DFT results

Crystal  Symmetry  Functional  Atomic volume [Å3/atom]
EuPdSb  Pnma  DFT-r2SCAN  23.8
monoclinic rubidium neptunium ruthenium oxide (Rb₂NpRu₃O₁₂)  P2  DFT-r2SCAN  15.2
hexagonal YNi₂Ga₃ intermetallic  P6/mmm  DFT-r2SCAN  15.4
trigonal LaAgAu₂Ga₂ intermetallic  P3̄m1  DFT-r2SCAN  20.6